First-principles data

| Crystal | Space group | Case | Method | Remark | Result |
|---|---|---|---|---|---|
| zinc-blende Ge0.5Si0.5 | F-43m, No. 216 | - | r²SCAN+rVV10 | - | κL along a at 300 K (BTE, r2SCAN) 136.73 W m⁻¹ K⁻¹; b-axis lattice thermal conductivity at 300 K from the Boltzmann transport equation with r2SCAN 136.73 W m⁻¹ K⁻¹; c-axis phonon thermal conductivity κph at T = 300 K (Boltzmann transport equation, r²SCAN meta-GGA) 136.73 W m⁻¹ K⁻¹; Λ50 at 300 K (phonon BTE, r2SCAN) 845.5 nm; lattice contribution to the thermal conductivity at 300 K (directional average, single isotope per element, r2SCAN + BTE) 203.96 W m⁻¹ K⁻¹; four-phonon scattering rate of heat-carrying phonons normalized to their total rate at 300 K (Boltzmann equation, r2SCAN functional) 12.4 % |
| Ta3BiO9(10-2) | P2_1/m, No. 11 | - | DFT-r2SCAN | - | valence band maximum below the vacuum level 6.91 eV |
| AuCsCl4 | C2/c, No. 15 | - | DFT-HSE06 | - | computed Eg 3.06 eV |
| Heusler InZrPd2(110) | - | - | DFT-r2SCAN | - | surface formation energy 1.43 J/m² |
| Zn2TeS | R3m | - | HSE06+D3 | - | computed Eg^dir 1.31 eV; D_calc 5.18 g cm⁻³; formation energy ΔEcp relative to the most competing phases 78 meV/atom |
| Ti5O2 | C2/m, No. 12 | spin-orbit: if heavy | phonons alone in r²SCAN, at 300 K | - | phonon contribution to the electrical resistivity at 300 K at the r2SCAN level, with any spin-orbit coupling (SOC) correction included 48.02 uOhm cm; electron λ_mfp (300 K, r2SCAN, any SOC correction applied) 4.6 nm |
| AlCaLiN2 | P2_1/c, No. 14 | - | DFT-r2SCAN | - | ΔEf -1.23 eV per atom |
| Zn2La4O | I4/mmm, No. 139 | - | r²SCAN+rVV10 | - | D_calc 6.27 g cm⁻³; formation energy ΔEcp relative to the most competing phases 43 meV/atom; cohesive energy (E_coh) 4.35 eV per atom; electronic DOS g(EF) 0.42 per eV per atom |
| ZnTi4N2 | P6_3/mmc, No. 194 | - | DFT-r2SCAN | the magnetic order is undecided | magnetization M 0.10 Bohr magnetons per atom |
| SnMgAsP | I2_12_12_1, No. 24 | - | DFT-HSE06 | - | ΔEf -0.38 eV per atom |
| SnZrSe4(10-16) | P-3m1, No. 164 | - | r²SCAN+rVV10 | - | surface formation energy 0.42 J/m² |
| LuBiTe3 | R3m | (0001) surface | r²SCAN+rVV10 | may be polar | surface formation energy 0.23 J/m² |
| GaMg2PN4 | Pmn2_1, No. 31 | - | DFT-r2SCAN | - | r2SCAN electronic dielectric constant 4.36 |
| ordered Hg0.5Cd0.5Te | P-4m2, No. 115 | - | r²SCAN+rVV10 | - | D_calc 6.80 g cm⁻³; formation energy ΔEcp relative to the most competing phases 5 meV/atom; cohesive energy (E_coh) 2.10 eV per atom |
| ordered ZnSe0.75S0.25 | P-43m, No. 215 | - | a photodiode's simulation (drift-diffusion, with HSE06's gap and AMSET on r²SCAN's bands) | - | bandwidth-efficiency product 0.00 GHz; QE at 580 nm 0.00 % |
| SrSn3S4 | P4/mmm | - | r²SCAN+rVV10 | - | D_calc 4.74 g cm⁻³; cohesive energy (E_coh) 4.02 eV per atom; electronic DOS g(EF) 0.003 per eV per atom |
| W2SrO6 | C2/m, No. 12 | - | strained cells' stresses (r²SCAN) | - | longitudinal elastic constant cl (input to AMSET) 178 GPa |
| SrLi2GeS4 | I-42m, No. 121 | - | Boltzmann equation in r²SCAN | - | Wigner coherence term as a fraction of the total lattice thermal conductivity at 300 K (r2SCAN, Boltzmann transport) 4.58 %; κL,max/κL,min at 300 K (r2SCAN, BTE) 1.26; lowest directional κL at 300 K (r2SCAN) 2.83 W m⁻¹ K⁻¹; mean phonon Γ/ω at 300 K (r2SCAN BTE) 2.10 %; orientation-averaged phonon thermal conductivity at 300 K from r²SCAN Boltzmann transport calculations 3.32 W m⁻¹ K⁻¹ |
| Ga4Mg7Sr3 | Immm, No. 71 | - | DFT-r2SCAN | - | r2SCAN square-wire resistivity ρ (w = 8 nm, T = 300 K) 48.7 uOhm cm |
| NbTi3C | C2/m, No. 12 | - | DFT-r2SCAN | - | D_calc 5.53 g cm⁻³; formation energy ΔEcp relative to the most competing phases 98 meV/atom; cohesive energy (E_coh) 5.97 eV per atom; electronic DOS g(EF) 0.82 per eV per atom |
| RhRbP | P4/nmm, No. 129 | - | DFT-r2SCAN | - | bulk modulus B 23 GPa |
| Sn2Te3 | P-3m1 | - | isotropic Eliashberg theory in r²SCAN | - | isotropic Eliashberg Tc (r2SCAN) 2.2 K |
| Mg(OH)F | Pnma | (101) surface | DFT-r2SCAN | - | surface formation energy 0.59 J/m² |
| Au4Sr3Ge4 | Immm, No. 71 | - | Ziman's formula (on r²SCAN's electron-phonon coupling, with PBEsol's spin-orbit correction) | - | phonon-limited TCR at 300 K (r2SCAN, including any SOC correction) 0.343 % per K |